Task: estimate the r2SCAN+rVV10 result for a Cl atom (bonded to Ti; Cl-Ti 2.20 Å) of intact adsorbed TiCl4 on amorphous HfO<sub>2</sub> surface at a coverage of 6.7 F atoms per nm² (coverage 0.84 per nm²) (remark: one small patch, and a learned potential made the glass; the surface is metastable, as it has a lower form; a bond of the surface opens).
Answer: height z (z = 0 at the top heavy atom of the adsorbate-free surface) 0.8 Å